Computed values

Task: estimate the r2SCAN result for an O atom (bonded to 1 In, 1 Ga and 2 Zn; 3.98 Å from the defect) at interstitial H (charge -1; as H on metal; nearest metals Zn at 1.6 Å, In at 2.1 Å, Ga at 2.3 Å, Ga at 2.9 Å and Ga at 3.0 Å) in a-InGaZnO4 (cooling rate 270 K/ps) (remark: such values missed their lab check; a learned potential made the glass; usually not the lowest form at this charge).
Answer: NQCC C_Q for ¹⁷O 1.85 MHz and asymmetry parameter of the nuclear quadrupole interaction 0.66

Q: What does PBE0-D3(BJ)//ωB97X-D3(BJ) give for the gas-phase DEA reaction RuOF + e⁻ → RuF + O⁻ (remark: not checked against measurements; a ground state's spin is unsure)?
A: The 0 K thermochemical threshold energy is 3.52 eV.